DFT results

Crystal; Symmetry; Functional; Enthalpy of formation [eV atom⁻¹]
TiTa2Mo; Immm; DFT-r2SCAN; -0.07
FrK2H3; P-3m1; DFT-HSE06; -0.16
SrTaNO2; Ima2; MACE-MPA-0 (machine-learned potential); -2.53
Cr3Al4; I4/mmm; DFT-PBEsol; -0.09